Compound & Case & Functional & Remark & Result \\
\hline
bare (0001) face of ruthenium & reaction RuO4 → RuO3* + O* at a full inhibitor layer of isopropanol (bound by iPrOH → C3H7O* + ½ H2; 3.8 per nm²), less one molecule per cell,, simulation cell cross-section 1.57 nm² & rev-vdW-DF2//r2SCAN+rVV10 & not checked against measurements; its electronic state is in doubt & adsorbed-product state energy with respect to the isolated reactants -4.78 eV \\
CH3C(O)2CHC(CH3)O* + O* → CH3C(O)2CHC(CH2)O* + OH* on Mo(110) & - & optB88-vdW//rev-vdW-DF2 & not checked against measurements & reaction energy for separately adsorbed reactants and products 0.65 eV \\